{"formula": "SnIBr", "sg": "Pnma, No. 62", "xc": "r2SCAN+rVV10", "net magnetic moment μ [μB/atom]": 0.0}
{"formula": "AgTaO3", "sg": "R-3c", "xc": "DD-r2SCANH with spin-orbit coupling", "theoretical band gap [eV]": 3.7}